First-principles data

* K2PdAs2 (Cmcm): PBE calculated band-gap energy 0.6 eV
* VWMoSi6 (Fmm2): PET-MAD-S 1.6 (machine-learned potential) bulk modulus B0 191 GPa
* wolframite-type MgWO4 (P2/c), (010) surface, 5.8 Å film: PBEsol VBM depth below vacuum 7.3 eV
* CuCl (P42/ncm), sheet, 2 layers: PBE+D3(BJ) mean distance to the closest neighbouring atom 2.167 Å, z_max − z_min of the atomic positions 9.162 Å, mean interlayer distance 5.771 Å
* (100)-oriented double perovskite Sr2MgWO6 surface (I4/m), film 11.1 angstroms in thickness: MACE-MPA-0 (machine-learned potential) specific surface energy 1.2 J m-2
* MoWS4 (C2/m): PET-MAD-S 1.6+D3(BJ) (machine-learned potential) heat of formation -1.0 eV per atom
* Cu2GaAlO4 (P-3m1), (11-20) surface, 7.3 Å film: PBE VBM depth below vacuum 4.6 eV
* (010)-oriented YScN2 surface (C2/m), film 8.3 angstroms in thickness: HSEsol CBM depth below vacuum 2.2 eV
* (11-20)-oriented InGa2Al2Sb5 surface (R3m), film 6.7 angstroms in thickness: LDA CBM depth below vacuum 4.8 eV
* (110)-oriented rock salt LiCl surface (Fm-3m), film 14.3 angstroms in thickness: PET-OMat-S (machine-learned potential) specific surface energy 0.3 J m-2
* Ta2PdS6 (C2/m), neutral Pd-on-S antisite (site 2 of 3), 27-atom cell, chemical potentials of the pure elements: PET-MAD-S 1.6 (machine-learned potential) (remark: doubtful: it includes the strain energy of another functional's geometry) formation enthalpy 2.0 eV
* (110)-oriented Ta surface (Im-3m), film 9.3 angstroms in thickness: EAM (force field) specific surface energy 1.8 J m-2 [expt.: Ta (Im-3m): mean surface energy = 2.5 J/m² (solid-vapor, at the melting point)]
* ilmenite-type LiAsO3 (R-3), F substituting for O, 1 in 24: r2SCAN total spin magnetic moment of the cell 1 μB, maximum site-projected spin moment 0.279 μB
* (11-20)-oriented InGa3P4 surface (P3m1), film 4.0 angstroms in thickness: HSE06@PBE calculated band-gap energy 2.7 eV
* (11-20)-oriented BeCdHgSe3 surface (P3m1), film 8.1 angstroms in thickness: r2SCAN CBM depth below vacuum 4.2 eV
* W2MoVS8 (P3m1), Sb substituting for S (site 6 of 8), 3.12% Sb: PBE+D3(BJ) a-axis lattice constant 3.155 Å, lattice parameter c 24.11 Å, average nearest-neighbor distance at the 3-coordinate dopant site 2.767 Å, volumetric strain based on volume per atom 1.114 %
* TaNb4N5 (P-6m2), neutral Ta vacancy, 40-atom cell, chemical potentials of the pure elements: PET-OMAD-S (machine-learned potential) formation enthalpy 3.0 eV
* In2GaAlN4 (Pm), neutral Al-on-Ga antisite, cell size N_atoms = 32: PBE avg. 1NN radial relaxation around the defect (+ outward, − inward) -0.056 Å, maximum atomic displacement in the host lattice 0.058 Å
* (11-20)-oriented BaHfN2 surface (R3m), film 9.1 angstroms in thickness: PBE CBM depth below vacuum 2.4 eV
* NbV (Cmmm): PBE mean atomic volume 16 Å³/atom
* W3MoSi8 (P2/m), neutral W vacancy (site 1 of 2), 24-atom cell: r2SCAN avg. 1NN radial relaxation around the defect (+ outward, − inward) -0.053 Å, maximum atomic displacement in the host lattice 0.074 Å
* beta-HgS (F-43m), (110) surface, 6.2 Å film: PBEsol VBM depth below vacuum 5.5 eV [expt.: HgS (phase not stated): ionisation energy = 5.9 eV (photoelectric threshold)]
* RuO2 (P42/mnm), neutral Ru vacancy, 24-atom cell, Ru-rich: PW91 (remark: doubtful: it includes the strain energy of another functional's geometry) formation enthalpy 2.8 eV
* (010)-oriented ZrTiSi2 surface (P2_1/m), film 5.5 angstroms in thickness: PBEsol DOS near EF (about ±0.2 eV) 0.541 states/eV per atom